## amorphous ternary oxide containing indium and gallium in a mole ratio of 1 to 1, O atom (bonded to 2 In and 1 Ga; 2.86 Å from the defect) at an O vacancy (charge 0; the missing O was bonded to 1 In and 2 Ga; nearest metals Ga at 1.4 Å, Ga at 1.6 Å, In at 2.6 Å, In at 3.8 Å and In at 3.9 Å)
r2SCAN results
remark: such values missed their lab check; a learned potential made the glass
¹⁷O quadrupole coupling C_Q (eQV_zz/h): 3.89 MHz
quadrupolar asymmetry: 0.25

## amorphous ternary oxide containing indium and gallium in a mole ratio of 3 to 1, O atom (bonded to 3 In and 1 Ga; 3.91 Å from the defect) at an O vacancy (charge +2; the missing O was bonded to 4 In and 1 Ga; nearest metals Ga at 2.2 Å, In at 2.2 Å, In at 2.4 Å, In at 2.5 Å and In at 2.6 Å)
LAK on r²SCAN geometries results
remark: such values missed their lab check; a learned potential made the glass; includes a lasting rearrangement of the glass; the sign means little, as η is near 1
¹⁷O quadrupole coupling C_Q (eQV_zz/h): 3.13 MHz

## amorphous InGaZnO4 (cooled at 3 K/ps), O atom (bonded to 1 Ga and 2 Zn at 1.86 to 1.98 Å), defect-free, quenched sample 7
LAK on r²SCAN geometries results
remark: such values missed their lab check; a learned potential made the glass
¹⁷O quadrupole coupling C_Q (eQV_zz/h): 4.17 MHz

## In-Ga-Zn oxide (amorphous, 1:1:2 metal atomic ratio), O atom (bonded to 1 In, 1 Ga and 2 Zn at 1.90 to 2.48 Å), no defects, quench #5
r²SCAN with semicore states results
remark: such values missed their lab check; a learned potential made the glass
¹⁷O quadrupole coupling C_Q (eQV_zz/h): 2.94 MHz

## In-Ga-Zn oxide (amorphous, 4:2:3 metal atomic ratio), O atom (bonded to 1 In, 2 Ga and 1 Zn at 1.86 to 2.42 Å), no defects, quench #3
r2SCAN results
remark: such values missed their lab check; a learned potential made the glass
¹⁷O quadrupole coupling C_Q (eQV_zz/h): -1.51 MHz
quadrupolar asymmetry: 0.86

## amorphous ternary oxide containing indium and gallium in a mole ratio of 1 to 5, O atom (bonded to 2 In and 2 Ga; 2.50 Å from the defect) at interstitial H (charge -1; as H on metal; nearest metals Ga at 1.7 Å, In at 2.3 Å, Ga at 2.5 Å, In at 2.8 Å and In at 3.1 Å)
LAK on r²SCAN geometries results
remark: such values missed their lab check; a learned potential made the glass; usually not the lowest form at this charge
¹⁷O quadrupole coupling C_Q (eQV_zz/h): 2.38 MHz

## In-Ga-Zn oxide (amorphous, 2:1:1 metal atomic ratio), O atom (bonded to 3 In and 1 Ga; to 2 In, 1 Ga and 1 Zn without the defect; 2.79 Å from the defect) at an O vacancy holding two H (charge 0; as two H on metals; the missing O was bonded to 1 In, 1 Ga and 1 Zn; nearest metals Zn at 1.5 Å, Ga at 2.0 Å, In at 2.2 Å, Ga at 2.8 Å and Zn at 3.7 Å)
HSE06 on r²SCAN geometries results
remark: such values missed their lab check; a learned potential made the glass
¹⁷O quadrupole coupling C_Q (eQV_zz/h): 5.09 MHz

## In-Ga-Zn oxide (amorphous, 1:2:1 metal atomic ratio), O atom (bonded to 2 Ga; to 1 In and 2 Ga without the defect; 2.70 Å from the defect) at an O vacancy (charge 0; the missing O was bonded to 1 In and 2 Ga; nearest metals In at 1.6 Å, Ga at 1.7 Å, Ga at 2.1 Å, Ga at 3.5 Å and Ga at 3.7 Å)
LAK on r²SCAN geometries results
remark: such values missed their lab check; a learned potential made the glass; the sign means little, as η is near 1
¹⁷O quadrupole coupling C_Q (eQV_zz/h): -4.47 MHz

## In-Ga-Zn oxide (amorphous, 5:1:6 metal atomic ratio), O atom (bonded to 1 In and 3 Zn; 3.04 Å from the defect) at an O vacancy (charge 0; the missing O was bonded to 1 In and 3 Zn; nearest metals In at 1.5 Å, Zn at 1.8 Å, Zn at 1.9 Å, Zn at 2.6 Å and Zn at 3.0 Å)
HSE06 on r²SCAN geometries results
remark: such values missed their lab check; a learned potential made the glass
¹⁷O quadrupole coupling C_Q (eQV_zz/h): -3.75 MHz

## amorphous Ga2O3, O atom (bonded to 3 Ga; 3.52 Å from the defect) at interstitial H (charge -1; as H on metal; nearest metals Ga at 1.5 Å, Ga at 3.0 Å, Ga at 3.1 Å, Ga at 3.1 Å and Ga at 3.2 Å)
LAK on r²SCAN geometries results
remark: such values missed their lab check; a learned potential made the glass; usually not the lowest form at this charge; the sign means little, as η is near 1
¹⁷O quadrupole coupling C_Q (eQV_zz/h): 4.21 MHz

## In-Ga-Zn oxide (amorphous, 4:1:1 metal atomic ratio), O atom (bonded to 3 In and 1 Zn at 1.87 to 2.44 Å), no defects, quench #1
r²SCAN with semicore states results
remark: such values missed their lab check; a learned potential made the glass
¹⁷O quadrupole coupling C_Q (eQV_zz/h): 2.60 MHz

## amorphous In-Ga-Zn oxide (In:Ga:Zn = 3:1:2), O atom (bonded to 1 In and 2 Zn at 1.92 to 2.12 Å), defect-free, quenched sample 3
LAK on r²SCAN geometries results
remark: such values missed their lab check; a learned potential made the glass
¹⁷O quadrupole coupling C_Q (eQV_zz/h): 2.41 MHz

## amorphous In2O3, O atom (bonded to 3 In; 3.06 Å from the defect) at an O vacancy (charge 0; the missing O was bonded to 3 In; nearest metals In at 1.5 Å, In at 2.0 Å, In at 2.3 Å, In at 3.4 Å and In at 3.6 Å)
r2SCAN results
remark: such values missed their lab check; a learned potential made the glass; it may ionize in a larger cell
¹⁷O quadrupole coupling C_Q (eQV_zz/h): 5.97 MHz
quadrupolar asymmetry: 0.55

## amorphous In-Ga-Zn oxide (In:Ga:Zn = 5:1:3), O atom (bonded to 4 In; 2.94 Å from the defect) at an O vacancy holding two H (charge 0; as two H on metals; the missing O was bonded to 2 In and 1 Zn; nearest metals In at 2.1 Å, In at 2.1 Å, Zn at 2.2 Å, In at 3.2 Å and Zn at 3.2 Å)
r2SCAN results
remark: such values missed their lab check; a learned potential made the glass
¹⁷O quadrupole coupling C_Q (eQV_zz/h): -2.46 MHz
quadrupolar asymmetry: 0.76

## amorphous In-Ga-Zn oxide (In:Ga:Zn = 1:3:2), O atom (bonded to 2 Ga and 1 Zn at 1.81 to 1.99 Å), defect-free, quenched sample 5
HSE06 on r²SCAN geometries results
remark: such values missed their lab check; a learned potential made the glass
¹⁷O quadrupole coupling C_Q (eQV_zz/h): 5.42 MHz

## In-Ga-Zn oxide (amorphous, 3:2:1 metal atomic ratio), O atom (bonded to 1 In, 1 Ga and 1 Zn at 1.84 to 2.11 Å), no defects, quench #1
HSE06 on r²SCAN geometries results
remark: such values missed their lab check; a learned potential made the glass
¹⁷O quadrupole coupling C_Q (eQV_zz/h): 4.47 MHz

## In-Ga-Zn oxide (amorphous, 2:1:3 metal atomic ratio), O atom (bonded to 1 In and 3 Zn; 2.93 Å from the defect) at interstitial H (charge -1; as H on metal; nearest metals Zn at 1.7 Å, In at 2.0 Å, Zn at 3.0 Å, In at 3.0 Å and Zn at 3.5 Å)
r2SCAN results
remark: such values missed their lab check; a learned potential made the glass; usually not the lowest form at this charge; the sign means little, as η is near 1
¹⁷O quadrupole coupling C_Q (eQV_zz/h): -2.63 MHz
quadrupolar asymmetry: 0.92

## amorphous ternary oxide containing gallium and zinc in a mole ratio of 1 to 2, O atom (bonded to 3 Zn; 2.81 Å from the defect) at an O vacancy holding one H (charge -1; as H on metal; the missing O was bonded to 1 Ga and 3 Zn; nearest metals Zn at 1.5 Å, Zn at 1.6 Å, Zn at 1.8 Å, Zn at 2.0 Å and Zn at 3.3 Å)
HSE06 on r²SCAN geometries results
remark: such values missed their lab check; a learned potential made the glass; metals trap two of the electrons, and in HSE06 such forms are almost never as stable as charge +1
¹⁷O quadrupole coupling C_Q (eQV_zz/h): 4.51 MHz

## amorphous ternary oxide containing gallium and zinc in a mole ratio of 5 to 1, O atom (bonded to 3 Ga; 3.44 Å from the defect) at an O vacancy holding one H (charge -1; as H on metal; the missing O was bonded to 3 Ga; nearest metals Ga at 1.6 Å, Ga at 1.8 Å, Ga at 2.1 Å, Ga at 3.4 Å and Ga at 3.4 Å)
HSE06 on r²SCAN geometries results
remark: such values missed their lab check; a learned potential made the glass; metals trap two of the electrons, and in HSE06 such forms are almost never as stable as charge +1
¹⁷O quadrupole coupling C_Q (eQV_zz/h): 6.14 MHz

## In-Ga-Zn oxide (amorphous, 2:2:1 metal atomic ratio), O atom (bonded to 3 Ga at 1.91 to 1.97 Å), no defects, quench #5
r2SCAN results
remark: such values missed their lab check; a learned potential made the glass
¹⁷O quadrupole coupling C_Q (eQV_zz/h): 4.83 MHz
quadrupolar asymmetry: 0.44

## amorphous In-Zn oxide (In:Zn = 1:2), O atom (bonded to 2 In and 2 Zn; 3.92 Å from the defect) at interstitial H (charge -1; as a hydroxyl; nearest metals Zn at 2.3 Å, Zn at 2.4 Å, Zn at 2.5 Å, In at 2.8 Å and Zn at 3.0 Å)
HSE06 on r²SCAN geometries results
remark: such values missed their lab check; a learned potential made the glass; metals trap two of the electrons, and in HSE06 such forms are almost never as stable as charge +1
¹⁷O quadrupole coupling C_Q (eQV_zz/h): 2.13 MHz

## In-Ga-Zn oxide (amorphous, 1:3:6 metal atomic ratio), O atom (bonded to 1 Ga and 3 Zn at 1.87 to 2.11 Å), no defects, quench #4
r2SCAN results
remark: such values missed their lab check; a learned potential made the glass
¹⁷O quadrupole coupling C_Q (eQV_zz/h): -3.26 MHz
quadrupolar asymmetry: 0.43

## In-Ga-Zn oxide (amorphous, 3:1:1 metal atomic ratio), O atom (bonded to 3 In and 1 Ga; 3.35 Å from the defect) at an O vacancy (charge 0; the missing O was bonded to 2 In and 1 Zn; nearest metals In at 1.7 Å, Zn at 1.8 Å, In at 1.9 Å, In at 3.3 Å and Zn at 3.3 Å)
LAK on r²SCAN geometries results
remark: such values missed their lab check; a learned potential made the glass; it may ionize in a larger cell; includes a lasting rearrangement of the glass; the sign means little, as η is near 1
¹⁷O quadrupole coupling C_Q (eQV_zz/h): -0.72 MHz

## amorphous In-Zn oxide (In:Zn = 1:1), O atom (bonded to 2 In and 2 Zn at 1.95 to 2.22 Å), defect-free, quenched sample 1
r2SCAN results
remark: such values missed their lab check; a learned potential made the glass
¹⁷O quadrupole coupling C_Q (eQV_zz/h): 2.83 MHz
quadrupolar asymmetry: 0.47